Crystal	Space group	Case	Method	Remark	Result
reaction of Al(CH3CH(CH2)CH3)2* with TaF5* to form Al(CH3CH(CH2)CH3)2F* and TaF4* on Al-terminated Al3Ta(110)	-	-	harmonic transition-state theory on r2SCAN+rVV10//rev-vdW-DF2	the same calculation in rev-vdW-DF2 missed its lab check on barriers	log10 of the forward rate constant in s⁻¹ at 200 °C, per site at unit coverages 12.9; log10 of the forward rate constant in s⁻¹ at 300 °C, per site at unit coverages 12.8; log10 of the forward rate constant in s⁻¹ at 400 °C, per site at unit coverages 12.8; common logarithm of the rate constant of the back reaction in s⁻¹ per site, at 300 °C and unit coverages 5.6
wz-AlN with O impurities on 12.5% of anion lattice sites, compensated by vacancies on 4.17% of cation lattice sites	-	stress-free, Al46N42O6 cell	DFT-HSE06	this method missed its lab check	theoretical bandgap (counting any defect levels) 4.54 eV
amorphous Ta2O5 with 4.7 OH per nm²	-	reaction O-H* + MoO2Cl2 → O-MoOCl2(OH)* at a full inhibitor layer of bis(dimethylamino)dimethylsilane (bound by SiMe2(NMe2)2 + H* → SiC4H12N* + C2H7N; 3.1 per nm²), less one molecule per cell,, 1.27 nm² cell	optB88-vdW//r2SCAN+rVV10	not checked against measurements; one patch of a glass that a learned potential made; other bonds change too; the slab has a lower form	TS energy relative to separated reactants 0.00 eV; activation energy from the adsorbed state 0.58 eV; ΔETS = ETS(with inhibitor) − ETS(without inhibitor), best site on each surface 1.54 eV; energy of the adsorbed products relative to the separated reactants -0.85 eV
H-terminated Si(110) (apart from the reaction site)	-	band of the bend of SiH bonded to two Cl and Si (the higher in wavenumber of 2 such; one mode per cell) at the reacting site after the step SiHCl3(g) → SiHCl2* + Cl* (at two bonded surface atoms (bare Si and bare Si)), 1.3 nm² cell	DFT-PBEsol	the product may have lower forms	harmonic frequency 742 cm^-1
an isolated pair of neutral Re and Bi atoms	-	lowest electronic state found, head-on collision, by centre-of-mass energy	scalar-relativistic r2SCAN	not checked against measurements; lacks spin-orbit coupling, which matters here	closest-approach distance at 1 eV 2.083 Å; closest-approach distance at 3 eV 1.992 Å; closest-approach distance at 10 eV 1.819 Å; closest-approach distance at 30 eV 1.596 Å; closest-approach distance at 100 eV 1.305 Å
Si3N4(0001) (β phase, clean surface)	-	band of the symmetric C-H stretch of CH3 bonded to N (3 modes per cell) at the reacting site after the step Hf(NEtMe)4 → Hf(NEtMe)3* + NEtMe*, 1.5 nm² cell	r2SCAN+rVV10	the product may have lower forms	mean internuclear distance r of the bonds taking part in the stretch 1.098 Å; longitudinal Cartesian force constant between the bonded atoms 28.3 eV/Å²
amorphous In-Ga-Zn oxide (In:Ga:Zn = 1:3:6)	-	Zn atom (bonded to 4 O; 3.28 Å from the defect) at an O vacancy (charge +2; the missing O was bonded to 2 Ga and 2 Zn; nearest metals Zn at 2.4 Å, Ga at 2.4 Å, Zn at 2.5 Å, Ga at 3.0 Å and Zn at 3.1 Å)	LAK on r2SCAN geometries	such values missed their lab check; a learned potential made the glass	⁶⁷Zn NQCC (C_Q) 25.5 MHz
gas-phase electron-impact dissociative ionization SiHFI2 + e⁻ → F⁺ + SiHI2 + 2e⁻	-	-	CCSD(T)//ωB97X-D3(BJ)	not checked against measurements	thermochemical reaction threshold ΔE(0 K) 23.66 eV
a regular Al-O bond near the interface of amorphous Al2O3 on amorphous InGaZn4O7	-	2.9 Å into the amorphous Al2O3 from interface 1, total charge 0, reaction: Al-O + H2O → Al-OH + H-O	DFT-r2SCAN	one path at one site in one model; the bonds that change differ from those named; not checked against measurements	energy of the reaction-path starting point relative to the neutral site and H2O at infinite separation 0.27 eV; final-state energy relative to the isolated neutral site and gas-phase H2O 0.70 eV
cubic InSb (indium(III) antimonide)	F-43m	shifted (110) APB, after sliding sideways from the ideal structure, repeated every 30 Å	TASK on r2SCAN geometries	not checked against measurements; a shift away from the gap comes only from the repetition	theoretical narrowing of the energy gap Eg 0.053 eV; ΔEv relative to the perfect crystal 0.132 eV; conduction band offset relative to the perfect crystal (positive upward) 0.079 eV
bcc Mo(001) / fcc Ir(001) junction	-	listed from the bottom up, matched at 10:13 surface cells, strained by up to 0.8%, each crystal's close-packed rows turned from the last one's by 15°	PBEsol + SOC + Landauer transport	the same calculation in r2SCAN missed its lab check; an idealized interface	specific resistance 1.35 fΩ m²; mean electron reflectance for upward incidence from the lower Mo 60.5 %; mean electron reflectivity seen from the upper Ir 73.7 %; area-normalized Landauer conductance 0.4976 ×10¹⁵ S/m²
K	Cmcm	r2SCAN structure, axes a < b < c	DFT-r2SCAN	in the main functional it relaxed into a higher symmetry	ρλ along the a axis at constant λ 22.9 ×10⁻¹⁶ Ω m²; ρ₀λ product along b (constant mean free path approximation) 23.0 ×10⁻¹⁶ Ω m²; ρ₀λ product along c (constant mean free path approximation) 23.1 ×10⁻¹⁶ Ω m²; product of bulk resistivity and electron mean free path ρ0λ (constant λ, conductivity averaged over directions) 23.0 ×10⁻¹⁶ Ω m²